DFT-PBEsol predicts that ZnTe [Cmcm] (on the lattice of MnTe) (remark: doubtful) has a mean bond length between the Zn site and its 8 nearest neighbours of 2.823 Å.